Computed values

Formula	Symmetry	Method	Remark	Result
Hf3GeO8	Cm	PBE	-	mean first-shell distance at the Hf site 2.060 Å
In₂GaN₃	P3m1	BLYP	doubtful: it includes the strain energy of another functional's geometry	heat of formation -0.08 eV per atom